hybrid DFT (HSE06) run on alpha-quartz GeO2, Ti incorporated on the Ge sublattice (Ti_Ge), charge +1, spin 1/2, about C1 symmetry, nucleus: Ge with 4 O at 1.73 to 1.76 Å, 4.36 Å from the atom with the most spin (remark: a lower, rearranged state exists) finished: CQ(⁷³Ge) = -17.2 MHz, EFG asymmetry parameter η = 0.36, N↑ − N↓ in the atom's Voronoi cell = 0.000 electrons
r²SCAN with semicore states run on amorphous ternary oxide containing indium and zinc in a mole ratio of 1 to 5, O atom (bonded to 2 In and 3 Zn at 2.03 to 2.42 Å), quenched sample no. 5, free of defects (remark: such values missed their lab check; a learned potential made the glass) finished: C_Q(¹⁷O) = -1.69 MHz
LAK on r²SCAN+rVV10 geometries run on 2H-MoTe2 (P63/mmc) substitutionally doped with iodine to 2.6×10²⁰ cm⁻³ (1% of the tellurium sites), layered bulk crystal, periodic neutral dopants, pristine r2SCAN+rVV10 cell, no SOC (remark: the same calculation in HSE06 missed its lab check) finished: calculated band gap change of the undoped host at the same electron concentration in a jellium background = 0.001 eV
optB88-vdW on rev-vdW-DF2 geometries run on bare m-ZrO2(-111) surface, ordered monolayer of the thiol C11H25NS (R-SH → RS* + H*, R = 11-aminoundecyl, H* on a surface anion), areal density 2.25 nm⁻², 1-molecule supercell (remark: not checked against measurements) finished: ΔE_rxn per molecule (vs uncoated surface + gas, negative if favourable) = -2.82 eV
DFT (r2SCAN) run on AlSb [F-43m, #216], H_i at the 30° Sb-core Shockley partial, Burgers vector 1/6⟨112⟩, line along ⟨110⟩, glide plane (111), core structure: glide set, with its core atoms paired along the line, one defect per 17.5 Å of line finished: nearest-neighbor distance of H at the dislocation core, charge state -1 = 1.72 angstrom, Löwdin Q(H), core site, charge state -1 = -0.07 e, distance from the dislocation core center to the most stable site, q = -1 = 1.0 angstrom, excess Voronoi volume, in the undecorated dislocation core, of the lowest-energy site for defect charge -1 = 5.0 %
binary-encounter-Bethe (BEB) theory on Hartree-Fock orbitals with an ωB97M-V threshold run on gaseous GaMe2(OtBu), name: (tert-butoxo)dimethylgallium (remark: this method missed its lab check) finished: total electron ionization (EI) cross-section maximum = 20.6 Å²
DFT-PBEsol run on a single W adatom on Cu(111) with Mo in a quarter of its top layer (remark: the same calculation in r2SCAN+rVV10 missed its lab check on metal adatoms; the adatom is metastable, as it's lower once it enters or rearranges the surface; the adatom is partly embedded, or the surface buckles under it; the added element's arrangement is assumed) finished: Eb of the adatom relative to the free atom (negative = bound) = -6.047 eV
r²SCAN on HSE06 geometries run on C [Fd-3m], Mg on C's site next to Si on C's site, charge -1, spin 1/2, about Cs symmetry, nucleus: C with 4 C at 1.52 to 1.55 Å, 4.33 Å from the atom with the most spin finished: N↑ − N↓ in the atom's Voronoi cell = 0.011 electrons
hybrid DFT (HSE06) run on MgO, Cu incorporated on the Mg sublattice (Cu_Mg), charge 0, spin 1/2, about D4h symmetry, nucleus: Cu with 6 O at 2.03 to 2.16 Å, part of the defect and with the most spin (remark: transition-metal guests' couplings missed their lab check; much of the isotropic part may be the PAW potential's error; the orbital term is left out, and may be large) finished: principal value of A(⁶³Cu) closest to zero = 362 MHz, middle-magnitude principal ⁶³Cu HFCC = -538 MHz, principal value of A(⁶³Cu) with the largest magnitude = -538 MHz, ⁶³Cu Fermi contact term due to core polarisation = -240 MHz
hybrid DFT (HSE06) run on P_Si at a Si dangling bond with two Si and one O back-bonds near the Si(001)/HfSiO4 interface, 0.7 Å into the silicon from its upper (001) interface with HfSiO4 (interface 1) (remark: one site in one model; one charge is only metastable; this method missed its lab check) finished: thermodynamic transition level ε(0/-1) relative to the Si valence band maximum = 1.77 eV, thermodynamic transition level ε(0/-2) relative to the Si valence band maximum = 1.47 eV, thermodynamic transition level ε(-1/-2) relative to the Si valence band maximum = 1.17 eV
PBE0-D3(BJ)/SMD//B3LYP-D4 run on Sn(CH3)2(OH)-OSn(OH)2CH3 cluster (model of a Sn-oxo resist) undergoing Sn-O bond cleavage by OH⁻ in aqueous solution, reactants plus 3 explicit H2O, etchant conc. 1 M, hydrolysis route (remark: this method missed its lab check; rough, as its top isn't a saddle; the metal has fewer neighbors than in many solids, so may react far more easily than its film; the metal may hold too few waters; ωB97M-V's barriers on metals are below measured ones; forms with a further bridge, which can be much lower, were left out) finished: maximum Gibbs energy rise from the reactants or any minimum to a later transition state at 25 °C = 11.0 kJ/mol, log10(k_Eyring/s⁻¹) per bond at 25 °C with 1 mol/L etchant = 10.9
PBEsol on HSE06 geometries run on AlN, Zn-Mg pair (Zn_Al–Mg_Al), q = -1, S = 1/2, approximate Cs symmetry finished: summed spin population Σρ(Al) = 0.02 electrons, summed spin population Σρ(Mg) = 0.01 electrons, summed spin population Σρ(N) = 0.91 electrons, summed spin population Σρ(Zn) = 0.07 electrons
DFT (r2SCAN) run on quartz (SiO2) [P3221, #154], As-Al pair (As_Si–Al_Si), μ_tot(q = 0) = 0 μB, μ_tot(q = -1) = 1 μB (remark: one charge is never the lowest (negative U); such energies were too low in their lab check) finished: vertical optical transition energy for electron ionization at q = -1 = 4.70 eV, vertical emission energy for radiative capture of a hole by the defect in charge state -1 = 1.91 eV
PBEsol ΔSCF on r²SCAN+rVV10 geometries run on HfO2(001) (monoclinic, hydroxylated, bridging OH at 7.6 nm⁻²), Cl atom (in Cl5Si2; bonded to Si, and to Hf of the surface; accepting an H bond from O) of the adsorbed product of the step O-H* + Si2Cl6 → O-Si(SiCl3)Cl2* + HCl (SiCl3 = trichlorosilyl), 0.95 nm⁻² coverage (remark: not checked against measurements; the product may have lower forms) finished: EB(Cl 2p3/2) − EB(Cl 2p3/2, Cl bonded to Si in Si2Cl6 gas) = -2.49 eV
PBE0-D3(BJ)//ωB97X-D3(BJ) run on reaction MoOCl3 + (CH3)3CNH2 → MoO((CH3)3CNH)Cl2 + HCl in the gas phase (remark: the same calculation in ωB97M-V missed its lab check on transition metals' reaction enthalpies) finished: ΔH_rxn at 298 K = 1.6 kJ/mol
rev-vdW-DF2 run on atomic O adsorbed on Mo(321) precovered with 6.3 I per nm², 1.11 nm² cell finished: net atoms-in-molecules (AIM) charge of the adsorbate = -1.08 e, ΔΦ (after minus before adsorption) = -0.09 eV, highest-frequency harmonic mode of the adsorbate = 528 cm^-1
HSE06 ΔSCF on r²SCAN geometries run on a-In–Ga–Zn–O with cation ratio In:Ga:Zn = 10:1:1, O atom (of a hydroxyl; neighbours In at 2.12 Å (which has 5 O), Zn at 2.17 Å (4 O), In at 2.35 Å (6 O); H at 0.987 Å; 0.99 Å from the defect) at interstitial H (charge -1; as a hydroxyl; nearest metals In at 2.3 Å, Zn at 2.4 Å, In at 2.5 Å, In at 2.7 Å and In at 2.9 Å) (remark: a learned potential made the glass; it may ionize in a larger cell; metals trap two of the electrons, and in HSE06 such forms are almost never as stable as charge +1; includes a lasting rearrangement of the glass; without the cell's charged background, about 0.2 eV higher per unit of positive charge) finished: ΔEB(O 1s) with respect to the pristine-film O average = 1.41 eV
harmonic transition-state theory on optB88-vdW//rev-vdW-DF2 run on reaction RuCp2* → Ru(Cp)* + (Cp)* on Al-terminated RuAl(100) precovered with 6.2 CH3 per nm², simulation cell of 1.61 nm² in the surface plane (remark: the same calculation in rev-vdW-DF2 missed its lab check on clean surfaces' barriers; the saddle has no imaginary mode on a rigid slab; a lower path may have been missed; DFT didn't follow the whole path; may be too fast, as any rise to the separated fragments isn't counted) finished: log10 of the forward rate coefficient in s⁻¹ at 200 °C = -10.1, log10 of the forward rate coefficient in s⁻¹ at 300 °C = -6.1, log10 of the forward rate coefficient in s⁻¹ at 400 °C = -3.4, log10 of the reactive sticking probability at 300 °C, assuming no blocking by the layer = -16.2
RPBE at r²SCAN's lattice run on hexagonal La2O3, Ge-Al pair (Ge_La–Al_La), net charge -1, C1 with pseudo-Cs symmetry finished: average distance between the defect Al atom and 4 neighboring O atoms = 1.812 angstrom
r²SCAN with semicore states run on amorphous In-Ga-Zn oxide (In:Ga:Zn = 2:3:1), O atom (bonded to 2 In and 2 Ga at 1.82 to 2.59 Å), defect-free, quenched sample 8 (remark: such values missed their lab check; a learned potential made the glass) finished: C_Q(¹⁷O) = -4.17 MHz
DD-RSH-CAM run on tetragonal PbTiO3 [P4mm], interstitial Mn finished: closest manganese–oxygen distance, charge state +7 = 1.83 angstrom, closest manganese–oxygen distance, charge state +3 = 1.85 angstrom, closest manganese–oxygen distance, charge state +2 = 1.86 angstrom, closest manganese–oxygen distance, charge state +1 = 1.86 angstrom
hybrid DFT (HSE06) run on wurtzite GaN [P63mc], Tc on Ga's site, charge +1, spin 1/2, about Cs symmetry, nucleus: Ga with 4 N at 1.93 to 1.98 Å, 3.15 Å from the atom with the most spin, mean of 4 alike finished: ⁶⁹Ga nuclear quadrupole coupling eQV_zz/h = 14.8 MHz, EFG asymmetry parameter η = 0.39, N↑ − N↓ in the atom's Voronoi cell = 0.003 electrons, PAW-sphere s spin population of the atom = 0.001 electrons, spin-up minus spin-down p occupation in the atom's PAW sphere = 0.003 electrons
PBE0-D3(BJ)//ωB97X-D3(BJ) run on the gas-phase silylation Mo(CH2CHCH2)Cp(CO)2 + SiHCl3 → Mo(SiCl3)Cp(CO)2 + CH3CHCH2 (remark: not checked against measurements; an atom bridges the metal and another atom in the product) finished: ΔH_rxn at 298 K = 28.4 kJ/mol
LAK on r²SCAN geometries run on a-In–Ga–Zn–O with cation ratio In:Ga:Zn = 3:2:1, O atom (bonded to 3 In at 2.06 to 2.14 Å), quenched sample no. 5, free of defects (remark: such values missed their lab check; a learned potential made the glass; the sign means little, as η is near 1) finished: C_Q(¹⁷O) = -3.30 MHz